Calculated properties

At the DFT (r2SCAN) level, O interstitial near the SiO2–Si(110) interface (3.2 Å into the amorphous SiO2 from interface 1, bonded to 2 Si at charge 0, bonded to 1 H + 1 Si at charge -2) (remark: one site in one model; one charge is only metastable; its rebonding leaves an atom further out short of a bond; the same calculation in HSE06 missed its lab check) shows a 0/-1 trap level above the silicon valence band edge of 1.47 eV.